Calculated properties

Formula  Space group  Theory  Shear modulus G [GPa]  Elastic modulus [GPa]
TlYS2  R-3m  r2SCAN+rVV10  30  76